Crystal; Symmetry; System; Functional; Static permittivity entered in the AMSET transport calculation; Effective polar phonon energy [meV]
lithium zinc thiophosphate (LiZnPS₄); No. 82; -; phonons at Γ and the response to a field (r2SCAN+rVV10); 7.2; 34
Cu₂MgSiSe₂S₂; No. 31; temperature: 600, bands: hse06, carriers: holes, doping: 19; phonons at Γ and the response to a field (r2SCAN); 8.6; 39
LaSc3Se6; P21/m; -; phonons at Γ and the response to a field (r2SCAN); 20.0; 32
Al₂SnTe; No. 122; -; phonons at Γ and the response to a field (r2SCAN+rVV10); 13.4; 31
GaAlTe₃; No. 9; -; phonons at Γ and the response to a field (r2SCAN+rVV10); 11.7; 20
AgZnInTe3; C222; temperature: 900, bands: hse06, carriers: electrons, doping: 19; phonons at Γ and the response to a field (r2SCAN); 12.1; 21
Y₃AlS₆; No. 36; -; phonons at Γ and the response to a field (r2SCAN+rVV10); 12.1; 40
Ce₃Pt₃Sb₄; No. 220; temperature: 600, carriers: electrons, doping: 19; phonons at Γ and the response to a field (r2SCAN+rVV10); 48.7; 14
zinc-blende ZnS; F-43m; temperature: 600, bands: hse06, carriers: electrons, doping: 19; phonons at Γ and the response to a field (r2SCAN+rVV10); 8.4; 43
Sr3ThSe7; Imm2; -; phonons at Γ and the response to a field (r2SCAN+rVV10); 12.3; 22
LiZnInF₆; No. 150; -; phonons at Γ and the response to a field (r2SCAN); 7.6; 51
Sr2Sn; Pnma; -; phonons at Γ and the response to a field (r2SCAN); 23.7; 15
Ga₂SbSe₄; No. 126; temperature: 900, bands: hse06, carriers: holes, doping: 19; phonons at Γ and the response to a field (r2SCAN+rVV10); 21.1; 22
La(CN₂)Cl; No. 11; -; phonons at Γ and the response to a field (r2SCAN); 13.8; 39
In₂AlP₃; No. 119; -; phonons at Γ and the response to a field (r2SCAN); 11.4; 45
orthorhombic ZnSnN2; Pna21; -; phonons at Γ and the response to a field (r2SCAN); 12.6; 73